Relaxed structures from a DFT study of the reaction AlH3(N(CH3)3)* → AlH2(N(CH3)3)* + H* on Al-terminated Al3Ta(110) precovered with 7.2 CH3 per nm²

They can include metastable forms and reference structures, such as a clean host or a free molecule. Learned potentials proposed many of the starting structures, and made any amorphous part.

A slab (Al66C10H30Ta18), relaxed in rev-vdW-DF2 with the first 48 atoms held:
124
Lattice="10.8783 0 0 -2.7196 12.8247 0 0 0 27.5" pbc="T T F"
Al 1.36 2.138 6
Al 4.079 2.138 6
Al 6.799 2.138 6
Al 9.518 2.138 6
Al -1.36 6.412 6
Al 1.36 6.412 6
Al 4.079 6.412 6
Al 6.799 6.412 6
Al -1.36 10.687 6
Al 1.36 10.687 6
Al 4.079 10.687 6
Al 6.799 10.687 6
Al 0 0 7.36
Ta 2.72 0 7.36
Al 5.439 0 7.36
Ta 8.159 0 7.36
Ta 0 4.275 7.36
Al 2.72 4.275 7.36
Ta 5.439 4.275 7.36
Al 8.159 4.275 7.36
Al 0 8.55 7.36
Ta 2.72 8.55 7.36
Al 5.439 8.55 7.36
Ta 8.159 8.55 7.36
Al 1.36 2.138 8.72
Al 4.079 2.138 8.72
Al 6.799 2.138 8.72
Al 9.518 2.138 8.72
Al -1.36 6.412 8.72
Al 1.36 6.412 8.72
Al 4.079 6.412 8.72
Al 6.799 6.412 8.72
Al -1.36 10.687 8.72
Al 1.36 10.687 8.72
Al 4.079 10.687 8.72
Al 6.799 10.687 8.72
Ta 0 0 10.079
Al 2.72 0 10.079
Ta 5.439 0 10.079
Al 8.159 0 10.079
Al 0 4.275 10.079
Ta 2.72 4.275 10.079
Al 5.439 4.275 10.079
Ta 8.159 4.275 10.079
Ta 0 8.55 10.079
Al 2.72 8.55 10.079
Ta 5.439 8.55 10.079
Al 8.159 8.55 10.079
Al 4.069 2.133 11.333
Al 4.085 6.423 11.334
Al -1.364 10.657 11.399
Al 1.353 10.668 11.45
Al 4.106 10.678 11.449
Al 1.361 2.146 11.469
Al 6.77 2.134 11.468
Al 9.502 2.156 11.452
Al 1.371 6.403 11.466
Al 6.799 6.436 11.476
Al 9.512 6.41 11.465
Al 6.824 10.714 11.494
Ta 8.13 0.035 12.694
Ta -0.003 4.271 12.7
Ta 5.393 4.283 12.734
Ta 2.753 8.542 12.709
Ta -0.004 12.815 12.708
Ta 8.191 8.557 12.846
Al 0.064 8.437 12.943
Al -0.018 0.153 12.981
Al 8.118 4.223 12.993
Al 2.676 4.275 12.991
Al 5.473 8.641 12.999
Al 2.712 12.741 12.986
Al 4.053 2.112 13.896
Al 4.065 6.434 13.897
Al -1.362 10.785 13.996
Al 4.055 10.67 14.243
Al 6.732 2.021 14.286
Al 1.383 2.211 14.308
Al 9.494 2.2 14.282
Al 9.543 6.194 14.251
Al 1.404 6.371 14.303
Al 6.739 6.425 14.284
Al 1.34 10.699 14.258
Al 6.709 11.018 14.287
H 8.413 8.452 15.077
C -1.744 9.295 15.317
H -0.816 8.813 15.645
C 6.15 1.732 16.199
C 9.335 5.984 16.244
C 6.178 6.681 16.207
H 8.651 9.78 16.174
C 4.257 10.104 16.176
C 7.092 11.493 16.203
H 5.177 1.215 16.28
C 1.753 2.122 16.286
C 9.35 2.474 16.271
C 1.73 6.479 16.289
H 5.166 7.112 16.306
C 1.094 10.833 16.256
H 8.053 12.019 16.334
H 3.416 9.436 16.41
H 5.185 9.543 16.352
H 2.789 1.825 16.514
H 8.425 2.996 16.549
H 8.459 5.365 16.483
H 2.735 6.863 16.526
H 0.12 11.278 16.51
H 6.29 12.207 16.45
H 10.189 3.097 16.608
H -0.66 5.439 16.602
H 6.891 1.101 16.715
H 6.062 2.688 16.74
H 6.166 5.708 16.724
H 6.864 7.355 16.745
H 1.872 11.493 16.672
H 1.094 1.373 16.754
H 9.38 1.52 16.818
H 1.565 3.093 16.772
H 1.62 5.495 16.771
H 9.255 6.925 16.806
H 1.005 7.168 16.754
H 1.176 9.856 16.757
H 7.04 10.671 16.931
H 4.234 10.961 16.867
